DFT results

crystal  space group  case  method  remark  result
shorted capacitor of wurtzite Al0.67Sc0.33N (0001) on Al(111) and under Ru(0001)  -  8 cation planes thick, ordered alloy with zigzag chains of the rarer cation, fcc Al and hcp Ru strained to fit the film, abrupt single-domain model, polarized away from the top interface  r²SCAN+rVV10  the same calculation in HSE06 missed its lab check  electron barrier (interface that the polarization points away from) 1.34 eV; electron barrier (interface that the polarization points toward) 1.03 eV; hole barrier (interface that the polarization points away from) 1.87 eV; hole barrier (interface that the polarization points toward) 2.17 eV
4H-SiC  -  Ta(Si), 4H polytype, charge -1, spin 1, on the quasi-cubic site of Si, about C3v symmetry, nucleus: C with 4 Si at 1.88 Å, 4.22 Å from the atom with the most spin, mean of 6 alike  r²SCAN on HSE06 geometries  in a test radical the isotropic part was over 25% off the all-electron value  isotropic ¹³C hyperfine coupling a 8.79 MHz; axial ¹³C hyperfine coupling b (A∥ = a + 2b) 0.48 MHz
the gas-phase protolysis Al(C2H5)(OH)2 + H2O → Al(OH)3 + C2H6  -  -  transition-state theory with Eckart tunneling on ωB97M-V//ωB97X-D3(BJ)  this method missed its lab check on rates  log10 of the rate constant in cm³ molecule⁻¹ s⁻¹ (100 °C, high-pressure limit) -13.4; log10 of the rate constant in cm³ molecule⁻¹ s⁻¹ (200 °C, high-pressure limit) -13.4; log10 of the rate constant in cm³ molecule⁻¹ s⁻¹ (300 °C, high-pressure limit) -13.3; log10 of the rate constant in cm³ molecule⁻¹ s⁻¹ (400 °C, high-pressure limit) -13.2
non-crystalline HfO2 carrying 6.7 OH per nm² of surface  -  C atom (in C12H33HfN4; bonded to 2 H, N and C; C-N 1.45 Å, C-C 1.52 Å; one of 3 alike) of reacted Hf(NEtMe)4 (turned into C12H33HfN4 (with H from the slab, on O)), coverage 0.42 per nm²  r²SCAN on r²SCAN+rVV10 geometries  one small patch, and a learned potential made the glass; other products may be lower  Bader charge of C (ground state) 0.47 e; Bader charge of C (with the core hole, counting its charge) -0.71 e; adsorbate's gain of Bader electrons with the core hole (which overstates the charge transfer) 0.07; range of the initial-state C 1s shifts over the like atoms (highest less lowest) 0.25 eV
amorphous Si2N2O with NH2, OH and NH surface densities of 1.7, 3.4 and 3.4 nm⁻², respectively  -  etch step (*N)(*O)2SiF + HF(g) → (*N)(*O)SiF2 + *OH (HF breaking the Si-O back bond), at the Si that starts bonded to F at 1.59, O at 1.62, O at 1.62 and N at 1.70 Å, whose 1.62 Å bond breaks, 1.18 nm² cell  transition-state theory on RPBE//r²SCAN+rVV10  r2SCAN+rVV10 missed its lab check on barriers; a higher saddle may lie on the way; its edge-sharing tetrahedra may be unusually reactive; one patch of a glass that a learned potential made; one site of one small amorphous model; the surface is metastable, as it has a lower form  log10 of the rate of crossing the barrier in s⁻¹ (from the gas at 1 Torr, per free site, 250 °C) -5.3; log10 of the rate of crossing the barrier in s⁻¹ (from the gas at 1 Torr, per free site, 600 °C) -2.1; log10 of the rate constant of crossing the barrier in s⁻¹ (from the adsorbed state, 25 °C) -8.6; log10 of the rate constant of crossing the barrier in s⁻¹ (from the adsorbed state, 250 °C) 0.6; log10 of the rate constant of crossing the barrier in s⁻¹ (from the adsorbed state, 600 °C) 5.5
w-AlN  -  As(N), net spin 1 μB at charge +1 and 0 μB at charge 0  HISS  -  mass-weighted displacement ΔQ between the charge states (+1/0) 1.65 amu^½ Å; largest displacement of an atom between the charge states (+1/0) 0.25 Å
a shorted capacitor of polar (Pca21) ZrO2 (001) between N-ended VN(111) electrodes  -  8 cation planes thick, rock-salt VN strained to fit the film, abrupt single-domain model, polarization counted from cubic fluorite  LDA on r²SCAN+rVV10 geometries  the same calculation in r2SCAN+rVV10 missed its lab check; the electrode is strained by up to 5.0%; an electrode reconstructed; includes any change in the interface's bonding  change in the electron barrier on polarization switching (pointing away from the electrode minus toward it) -0.82 eV
Ru(0001), with a quarter layer of O in hcp hollows (2×2)  -  Hf atom (bonded to 4 O, and to O of the surface) of intact adsorbed Hf(OtBu)4, coverage 0.57 per nm²  r²SCAN on r²SCAN+rVV10 geometries  a bond of the surface opens  Bader charge of Hf (ground state) 2.54 e; Bader charge of Hf (with the core hole, counting its charge) 2.53 e; adsorbate's gain of Bader electrons with the core hole (which overstates the charge transfer) 0.73
Al(CH3)-covered Al/Cu-terminated θ-CuAl2(101) surface  -  1.41 nm² cell  r²SCAN+rVV10//rev-vdW-DF2  not checked against measurements; at best metastable in rev-vdW-DF2  mean formation energy per adsorbate (11.4 per nm², against Al(s), CH4(g) and H2(g)) 0.59 eV
reaction AlH(CH3)* → Al(CH3)* + H* on Al-terminated D023-ZrAl3(110)  -  -  rev-vdW-DF2  -  Al-H distance in the transition state (breaking bond) 3.25 Å; magnitude of the transition state's imaginary frequency (rigid slab) 281 cm-1; net Bader charge on the adsorbate in the transition state -0.78 e; zero-point correction to the forward barrier -0.06 eV
m-ZrO2  -  Ir(Zr), net spin 1 μB at charge 0 and 0 μB at charge -1  HISS  -  mass-weighted displacement ΔQ between the charge states (0/-1) 1.42 amu^½ Å; largest displacement of an atom between the charge states (0/-1) 0.10 Å
Bi substituted at the Zr position in non-crystalline ZrB2  -  mean over sites  r2SCAN  not checked against measurements; a learned potential made the glass; sites were chosen for an easy hop of the host's atom  binding energy to a neighbouring Zr vacancy (positive if they attract) 0.48 eV; barrier to hop into a neighbouring Zr vacancy 0.99 eV; activation energy of the vacancy hop relative to Zr's own (barrier difference less binding) -0.93 eV
S-substituted N dangling bond with two Si back-bonds near the Si3N4/polar GaN interfaces  -  2.5 Å into the amorphous Si3N4 from interface 2, the N face, (000-1), of GaN against Si3N4  TASK  one site in one model; shallow levels aren't counted  stable charge with the Fermi level at the VBM of GaN 2 e; stable charge with the Fermi level at the CBM of GaN 0.00 e
bare W(110)  -  band of the symmetric W-C stretch of C bonded to O and three W (mixed with the skeletal bend at C bonded to O and three W; one mode per cell) at the reacting site after the step Ru(dmbd)(CO)3 → Ru(dmbd)(CO)2* + CO* (dmbd = 2,3-dimethylbutadiene), 1.1 nm² cell  r²SCAN+rVV10  such values missed their lab check in r2SCAN+rVV10; the product may have lower forms  harmonic wavenumber 538 cm-1; harmonic wavenumber with D in place of H 537 cm-1
the gas-phase dissociative ionization e⁻ + VO(OEt)3 → V(OEt)3 + O⁺ + 2 e⁻  -  -  B2GP-PLYP-D3(BJ)//ωB97X-D3(BJ)  not checked against measurements  thermochemical threshold energy at 0 K 20.67 eV
Ag  Fm-3m, no. 225  in tension along [100], other stresses relaxed  PBEsol  past the first instability in r2SCAN  true tensile stress (at 42.5% tensile strain) 15.8 GPa
zinc-blende InP  -  H(i)–Si(In) complex, charge +1, spin 1/2, about C3v symmetry, nucleus: P with 1 Si at 2.27 Å and 3 In at 2.60 to 2.64 Å, 4.43 Å from the atom with the most spin, mean of 3 alike  r²SCAN on HSE06 geometries  this charge is never the stable one; the isotropic part lacks core polarization  isotropic ³¹P hyperfine coupling a 36.7 MHz; axial ³¹P hyperfine coupling b (A∥ = a + 2b) 10.5 MHz
gas-phase dissociative electron attachment e⁻ + Sn(hmds)(OH) → Sn(hmds) + OH⁻  -  hmds: bis(trimethylsilyl)amido  B2GP-PLYP-D3(BJ)//ωB97X-D3(BJ)  not checked against measurements  thermochemical threshold energy at 0 K 2.26 eV
β-Si3N4(0001) (6.0 NH2/nm², 6.0 NH/nm²)  -  N atom (in Cl4H3N2Si2; bonded to H, N and Si; accepting an H bond from N) of the adsorbed product of the step N-Si(SiCl3)Cl2* + N2H4 → N-Si(SiCl3)Cl(NHNH2)* + HCl (earlier: Si2Cl6 binds at N-H and loses Cl as HCl; SiCl3 = trichlorosilyl), coverage 0.67 per nm²  r²SCAN on r²SCAN+rVV10 geometries  the product may have lower forms  Bader charge of N (ground state) -1.19 e; Bader charge of N (with the core hole, counting its charge) -1.08 e; adsorbate's gain of Bader electrons with the core hole (which overstates the charge transfer) 0.13
amorphous Ga-Zn oxide (Ga:Zn = 1:5)  -  Zn atom (bonded to 4 O at 1.87 to 2.27 Å), defect-free, quenched sample 7  LAK on r²SCAN geometries  such values missed their lab check; a learned potential made the glass  quadrupole coupling C_Q of ⁶⁷Zn 39.9 MHz
amorphous InGaO_x (In/Ga = 1/5)  -  O atom (bonded to 3 Ga; 3.12 Å from the defect) at an O vacancy holding one H (charge -1; as H on metal; the missing O was bonded to 1 In and 2 Ga; nearest metals Ga at 1.3 Å, Ga at 2.0 Å, In at 2.2 Å, Ga at 3.5 Å and Ga at 3.6 Å)  r2SCAN  such values missed their lab check; a learned potential made the glass; metals trap two of the electrons, and in HSE06 such forms are almost never as stable as charge +1  quadrupole coupling C_Q of ¹⁷O 4.65 MHz; field-gradient asymmetry η 0.69
one adsorbed Ir atom at an A-type step (square microfacet) of Ir(111) with an alternating Ir–Ni step edge  -  -  transition-state theory on PBEsol  the same calculation in r2SCAN+rVV10 missed its lab check on barriers; the adatom is metastable, as it's lower once it enters or rearranges the surface; the added element's arrangement is assumed; the prefactor is assumed, and may be tenfold off  rate per path of descending the step by exchange (25 °C) 2.1e+07 s⁻¹; rate per path of descending the step by exchange (100 °C) 2.3e+08 s⁻¹; rate per path of descending the step by exchange (250 °C) 3.5e+09 s⁻¹; rate per path of descending the step by exchange (400 °C) 1.6e+10 s⁻¹
gas-phase reaction Mo(N(CH3)2)4 + Si(NH2)4 → Mo(N(CH3)2)3(NH2) + Si(NH2)3(N(CH3)2)  -  second reactant: a molecular model of an amino group; surface modeled: silicon nitride  ωB97X-D3(BJ)  -  reaction entropy at 298 K and 1 bar 26.1 J/(mol K); zero-point contribution to the reaction enthalpy 1.4 kJ/mol
amorphous In-Ga-Zn oxide (In:Ga:Zn = 1:1:4)  -  O atom (bonded to 1 In, 1 Ga and 1 Zn; 3.42 Å from the defect) at interstitial H (charge -1; as a hydroxyl; nearest metals Zn at 2.4 Å, Ga at 2.6 Å, Zn at 2.6 Å, Ga at 2.7 Å and Zn at 2.8 Å)  HSE06 on r²SCAN geometries  such values missed their lab check; a learned potential made the glass; the structure isn't a minimum in HSE06; it may ionize in a larger cell; metals trap two of the electrons, and in HSE06 such forms are almost never as stable as charge +1; includes a lasting rearrangement of the glass  quadrupole coupling C_Q of ¹⁷O 5.37 MHz
ferroelectric t-BaTiO3(001) (P4mm) between (001)-oriented platinum plates with no voltage across them  -  25 cation planes thick, ending in BaO, fcc Pt strained to fit the film, abrupt single-domain model  PBEsol with a finer k-mesh on r²SCAN+rVV10 geometries  the same calculation in HSE06 missed its lab check  electron barrier (interface that the polarization points away from) 0.46 eV; electron barrier (interface that the polarization points toward) 0.94 eV; hole barrier (interface that the polarization points away from) 1.37 eV; hole barrier (interface that the polarization points toward) 0.89 eV
OH/H-terminated GaAs(110) (one OH on each surface Ga, one H on each surface As)  -  band of the O-H stretch of OH bonded to Ga (2 modes per cell) at the reacting site after the step O-H* + MoO2Cl2 → O-MoO2Cl* + HCl, 1.4 nm² cell  r²SCAN+rVV10  not checked against measurements; the product may have lower forms  infrared intensity (per cell, field normal to the surface) 39 km/mol
GaSb-I  -  Mg(i), charge +2  r²SCAN + T-matrix  not checked against measurements; the defect's scattering is probably a little low; a charged defect's resonance can depend on the cell's size  lowest resonant phonon-scattering frequency (sharp or broad, from the scattering phase shifts) 2.7 THz
amorphous In-Ga-Zn-O (In:Ga:Zn = 1:4:1)  -  In atom (bonded to 5 O at 2.05 to 2.19 Å), defect-free, quenched sample 8  LAK on r²SCAN geometries  such values missed their lab check, which had only other elements; a learned potential made the glass  quadrupole coupling C_Q of ¹¹⁵In 197 MHz
TaN  P-6m2, no. 187  Ar bound to the Ta vacancy, Ar next to 6 N and 8 Ta, including the vacancy's formation, Ar taken from Ar gas, removed Ta referred to the pure element  r2SCAN  not checked against measurements  solution energy (without zero-point energy) 10.55 eV; solution energy (with zero-point energy) 10.60 eV
zircon-type HfSiO4  -  Cu(Hf), charge +1, spin 2, about C1 symmetry, nucleus: Cu with 5 O at 1.93 to 2.06 Å, part of the defect and with the most spin  PBEsol on HSE06 geometries  transition-metal guests' couplings missed their lab check; a lower, rearranged state exists; much of the isotropic part may be the PAW potential's error; the orbital term is left out, and may be large  isotropic ⁶³Cu hyperfine coupling a -84.5 MHz
diffusion of the pair of substitutional Cu and a vacancy on Ni sites along the coincidence interface of NiAl(110) with Si-terminated 3C-SiC(111)  -  matched at 10:14 surface cells, rotated by 10.9°, SiC strained by 1.4% and -0.6%  RPBE  the same calculation in r2SCAN missed its lab check; an idealized interface  segregation energy from the same defect in bulk NiAl (negative if bound) -0.41 eV
gaseous PdCp2⁻  -  doublet, rearranged, anion of: bis(cyclopentadienyl)palladium  ωB97X-D3(BJ)  -  Hirshfeld charge on the Pd atom 0.56 e; Hirshfeld spin population on the Pd atom 0.64